Simulation summary

Within a search for hops corrected in HSE06 (with a learned potential, which alone relaxed some or all structures), Cs3ErAs2 (space group Ibam) (ion: Cs, by: vacancy, directions: 1) is found to have a migration barrier for Cs by vacancies along the easiest path, by HSE06 of 0.09 eV.